Simulation summary

[r²SCAN] BaMn2O8 [Fddd, No. 70]: average Ba vibrational frequency ωav = 86 1/cm, average Mn vibrational frequency ωav = 315 1/cm, average O vibrational frequency ωav = 450 1/cm
[r²SCAN] Ag2Al2SSe3 [C2, No. 5]: average Ag vibrational frequency ωav = 70 1/cm, average Al vibrational frequency ωav = 313 1/cm, average Se vibrational frequency ωav = 151 1/cm, average S vibrational frequency ωav = 258 1/cm
[r2SCAN+rVV10] Ba2Cu2ZrSe5 [C2/m]: average Ba vibrational frequency ωav = 86 1/cm, average Cu vibrational frequency ωav = 123 1/cm, average Zr vibrational frequency ωav = 127 1/cm, average Se vibrational frequency ωav = 142 1/cm
[r2SCAN+U] kosmochlor (CrNaO6Si2): average Na vibrational frequency ωav = 206 1/cm, average Cr vibrational frequency ωav = 322 1/cm, average Si vibrational frequency ωav = 592 1/cm, average O vibrational frequency ωav = 525 1/cm
[r²SCAN] NTi3Zr [Pm-3m, No. 221]: average Zr vibrational frequency ωav = 161 1/cm, average Ti vibrational frequency ωav = 210 1/cm, average N vibrational frequency ωav = 478 1/cm
[r2SCAN+U] F11Mn6O [C2, No. 5]: phonon band center = 246 1/cm, TD derived from the average phonon frequency = 471 K, widest phononic band gap = 30 1/cm, zero-point energy = 45.7 meV per atom, cV(298 K) = 0.708 J g⁻¹ K⁻¹
[r2SCAN+U] Ba3Fe2RhO9 [P63mc]: phonon band center = 292 1/cm, TD derived from the average phonon frequency = 561 K, widest phononic band gap = 56 1/cm, zero-point energy = 54.4 meV per atom, cV(298 K) = 0.401 J g⁻¹ K⁻¹
[r²SCAN] NaO3 [Imm2, No. 44]: average Na vibrational frequency ωav = 181 1/cm, average O vibrational frequency ωav = 403 1/cm